Task: estimate the HSE result for Zr<sub>4</sub>SnGe in Imma.
Answer: mean density of states in a window of roughly ±0.4 eV centred on E<sub>F</sub> 0.613 states/eV per atom and formation energy referenced to the P4/nmm phases of Zr<sub>2</sub>Ge and Zr<sub>2</sub>Sn 27.06 meV atom⁻¹

Q: What does r²SCAN give for MnFe<sub>7</sub>N<sub>2</sub> in I4/mmm (remark: not the ground state)?
A: The net magnetic moment μ is 2.26 μB/atom.

Q: What does MACE-MPA-0+D3(BJ) (machine-learned potential) give for Ag<sub>2</sub>Ga<sub>2</sub>GeO<sub>6</sub> in C2/m?
A: The shear modulus (VRH average) is 37.44 GPa, the Hill-averaged Young's modulus is 101.0 GPa, the ω<sub>max</sub>(Γ) of the simulation cell is 630.8 cm^-1, the Voigt-Reuss-Hill Poisson ratio ν<sub>VRH</sub> is 0.349, the longitudinal sound velocity v<sub>l</sub> (polycrystalline) is 5.147 km/s and the v<sub>t</sub> (polycrystal) is 2.482 km/s.

Q: What does LDA give for Co2AlSi in P4/mmm?
A: The mean density of states in a window of roughly ±0.4 eV centred on E<sub>F</sub> is 0.595 states/eV per atom, the spin polarisation in the vicinity of the Fermi level is 2.76 % and the largest on-site spin moment is 0.474 μB.

Q: What does GGA-PBEsol give for RuNi2Al3 in P4/mmm?
A: The in-plane ρλ product is 8.792 10⁻¹⁶ Ω m², the product of resistivity and electron mean free path along the c direction is 25.59 10⁻¹⁶ Ω m², the Voigt-Reuss-Hill Poisson ratio ν<sub>VRH</sub> is 0.270, the longitudinal sound velocity v<sub>l</sub> (polycrystalline) is 6.876 km/s, the v<sub>t</sub> (polycrystal) is 3.860 km/s and the Debye temperature from elastic constants is 554.4 K.

Q: What does GGA-PBEsol give for CuScSn in P6<sub>3</sub>mc (constrained to the CuTiSn lattice) (remark: without LO-TO splitting)?
A: The top zone-centre optical mode is 321 cm^-1.

Q: What does vdW-DF2 give for CuY2ScN in P4/mmm?
A: The V/N is 20.9 A^3/atom.

Q: What does MACE-MPA-0 (machine-learned potential) give for Mg<sub>2</sub>CdZnSe<sub>4</sub> in Cm ((001)-plane biaxial strain: -0.8%)?
A: The V/N is 26.9 A^3/atom.

Task: estimate the GGA-PBEsol result for Sr<sub>2</sub>In<sub>2</sub>Si<sub>2</sub>PN<sub>5</sub> in P1.
Answer: E<sub>form</sub> -0.69 eV/atom

Q: What does MS-B86bl give for GdIr<sub>2</sub>Ga<sub>2</sub> in I4/mmm (ε_[001] = +1%, uniaxial)?
A: The net magnetic moment μ is 1.44 μB/atom.

Task: estimate the r²SCAN result for Cs<sub>3</sub>Rb<sub>2</sub>CuSb<sub>2</sub> in R-3m.
Answer: lattice constant a 6.352 angstrom, c-axis lattice parameter 29.02 angstrom, theoretical density 4.307 g/cm³ and average nearest-neighbour interatomic distance 3.301 angstrom

Task: estimate the GGA-PBEsol result for Ca<sub>3</sub>As<sub>2</sub> in P-3m1.
Answer: lowest zone-center optical phonon frequency (negative if imaginary) 105.3 cm^-1

Q: What does LDA give for NbCoSi in P4/nmm?
A: The mean density of states in a window of roughly ±0.2 eV centred on E<sub>F</sub> is 0.444 states/eV per atom.

Q: What does r²SCAN50+SOC give for Cs<sub>2</sub>HgGeSe<sub>4</sub> in I-42m?
A: The computed energy band gap is 4.73 eV.

Task: estimate the GGA-PBEsol result for TlLiMg<sub>3</sub>O<sub>4</sub> in Cm.
Answer: one-third of the trace of the high-frequency dielectric tensor 4.571 and polarization-averaged long-wavelength refractive index 2.138

Q: What does r²SCAN give for V<sub>5</sub>Ni in Cmmm (at 6 gigapascals)?
A: The computed energy band gap is 0.00 eV.